DFT results

According to TPSS, ScTaN2O (P4mm, #99) (pressurized to 10 GPa) has a me* of 0.27 mₑ.